Computed values

r²SCAN predicts that an O atom occupying a N lattice site neighboring a missing B atom (O_N–v_B) in h-BN (#194) (at the measured lattice, charge 0, C2v symmetry) has an average O–B bond length over 2 bonds to the defect O of 1.388 Å and a net spin magnetic moment of 2 μB.